DFT results

r2SCAN+rVV10 run on Hf0.5Zr0.5O2 (polar orthorhombic, No. 29) doped with La and Ta on 6.25% and 6.25% of the cation sites respectively, (001) layer, +2% biaxial strain, one quasi-random Hf14Zr14La2Ta2O64 structure, lowest polarization-inversion path found with no constraint on the path, 32 formula units (remark: not checked against measurements; the path passes a structure below both polar states; its saddle is one of uniform reversal) finished: polarisation switching barrier = 8.5 meV per formula unit
DFT-HSE06 run on tetragonal germanium dioxide, Au(Ge) center, charge 0, spin 1/2, about C2h symmetry, nucleus: Au with 6 O at 1.96 to 2.10 Å, part of the defect and with the most spin finished: ∫(ρ↑ − ρ↓) dV over the atom's Voronoi cell = 0.440 electrons, s-orbital spin population in the atom's PAW sphere = -0.008 electrons, PAW-sphere p spin population of the atom = -0.012 electrons, integrated d spin density inside the atomic PAW sphere = 0.447 electrons
PBEsol with a finer k-mesh on r2SCAN+rVV10 geometries run on shorted MIM structure with TiC(001) plates and a (001)-oriented P4mm PbZr0.5Ti0.5O3 insulator, 17 cation planes thick, ending in (Zr,Ti)O2, ordered alloy, rock-salt TiC strained to fit the film, abrupt single-domain model (remark: the same calculation in HSE06 missed its lab check; the electrode is strained by up to 7.7%; carriers spilled into the film in r2SCAN+rVV10, so barriers and fields reflect a pinned band edge, not the interface) finished: Schottky barrier for electrons Φ_Bn (P away from the contact) = 0.91 eV, electron barrier height for polarization directed toward the interface = -0.15 eV, hole Schottky barrier height with polarization pointing away from the interface = 1.50 eV, hole barrier height for polarization directed toward the interface = 2.56 eV
rev-vdW-DF2 run on near-surface O diffusion into the Si-terminated PtSi(011) slab, b < a < c setting, least strongly bound atom of a 5.1 nm⁻² O adlayer (4/cell), the rest staying adsorbed, lowest-energy surface site → lowest-energy site ≤ 2.37 Å deep (remark: not checked against measurements; the layer reconstructs the surface, and other reconstructions may be lower; a whole plane shifted sideways, so it may depend on the slab's size; rough, as the saddle is mainly a motion of other atoms; the saddle leads to a state with a displaced host atom) finished: preexponential factor A at 300 °C = 5.8e+12 s⁻¹
DD-PBE0 on HSE06 geometries run on zircon (ZrSiO4), H(i)-F(O), charge -1, spin 1/2, about C1 symmetry, nucleus: O with 1 Si at 1.61 Å and 2 Zr at 2.19 Å, 2.19 Å from the atom with the most spin, the higher in isotropic coupling's size of 2 such (remark: the sign means little, as η is near 1) finished: oxygen-17 quadrupole coupling constant (QCC) = 2.80 MHz
optB88-vdW//rev-vdW-DF2 run on the reaction 1/2 [Al(N(CH3)2)3]2(g) + 1/3 [CuCl]3(g) → Cu(s) + Al(N(CH3)2)2Cl(g) + 1/2 HN(CH3)2(g) + 1/2 CH3NCH2(g) (remark: this method missed its lab check, putting depositions too far uphill) finished: reaction energy from total electronic energies = 0.54 eV, Gibbs reaction energy at 200 °C, all gases at 1 bar each = -0.55 eV, Gibbs reaction energy at 300 °C, all gases at 1 bar each = -0.76 eV, Gibbs reaction energy at 400 °C, all gases at 1 bar each = -0.97 eV
transition-state theory on RPBE//r2SCAN+rVV10 run on otherwise clean AlN(10-10), reaction OH* → O* + H* (decomposition of an adsorbed fragment; the group's H moves to a surface N atom that is three or more bonds from its site, and its O atom bonds to a surface Al atom that is two bonds from its site) at two bonded surface atoms (Al-OH and N-H), 1.23 nm² cell (remark: r2SCAN+rVV10 missed its lab check on barriers) finished: log10 of the first-order rate constant for barrier crossing in 1/s at 1100 °C = 7.9, log10 of the first-order rate constant for barrier crossing in 1/s at 1350 °C = 8.6, log10 of the first-order rate constant for barrier crossing in 1/s at 1600 °C = 9.1
ωB97X-D3(BJ) run on gaseous Mg(OH)(dmap)⁻, doublet, anion of: (1-dimethylamino-2-propoxo)(hydroxo)magnesium (remark: the ion is at best metastable) finished: Mg partial atomic charge (Hirshfeld) = 0.00 e, sum of Hirshfeld atomic charges over the OH ligand = -0.46 e, Hirshfeld charge on the 1-dimethylamino-2-propoxo ligand = -0.54 e, Hirshfeld spin density on Mg = 0.80, Hirshfeld ρ_s(OH ligand) = 0.06, Hirshfeld spin population on the 1-dimethylamino-2-propoxo ligand = 0.14
harmonic transition-state theory on optB88-vdW//rev-vdW-DF2 run on reaction H2O* + O* → 2 OH* on Ni-terminated δ-Ni2Si(100) (axes b < a < c) precovered with 15.3 Si per nm², lateral cell area: 1.05 nm² (remark: the same calculation in rev-vdW-DF2 missed its lab check on clean surfaces' barriers; a lower minimum lies just before the saddle) finished: common logarithm of the rate constant of the forward reaction in s⁻¹ per site, at 200 °C and unit coverages = 13.0, common logarithm of the rate constant of the forward reaction in s⁻¹ per site, at 300 °C and unit coverages = 13.1, common logarithm of the rate constant of the forward reaction in s⁻¹ per site, at 400 °C and unit coverages = 13.1
ωB97X-D3(BJ) run on saddle point for the gas-phase MoOCl4 + HBr → MoOBrCl3 + HCl protonolysis reaction, on the singlet surface finished: magnitude of the imaginary wavenumber = 400 cm-1, sum of Hirshfeld atomic charges Σq over the fragment from reactant 1 = 0.13 e
DFT-r2SCAN run on reduced-density amorphous InGaZnO4 (ρ = 5.53 g cm⁻³), 17 non-hydroxyl O atoms (those within 4 Å of the defect) at two interstitial H from a split H2 (charge 0; as one H on metal and a hydroxyl; the metals nearest to either H are Zn at 1.7 Å, Zn at 1.7 Å, Zn at 2.3 Å, Ga at 2.4 Å and Ga at 2.6 Å) (remark: not checked against measurements; a learned potential made the glass) finished: average defect-induced change in the initial-state O 1s binding energy of the same atoms = 0.01 eV
DFT-HSE06 run on bixbyite indium oxide (space group Ia-3, cubic), Mo(In)-Al(In), charge +2, spin 1/2, on the In site with 6 O at a mean 2.18 Å and the In site with 6 O at a mean 2.19 Å, about C1 symmetry, nucleus: In with 6 O at 2.12 to 2.38 Å, 3.35 Å from the atom with the most spin finished: quadrupolar coupling constant C_Q of ¹¹⁵In = -137 MHz, η = 0.69, ∫(ρ↑ − ρ↓) dV over the atom's Voronoi cell = 0.002 electrons, s-orbital spin population in the atom's PAW sphere = 0.001 electrons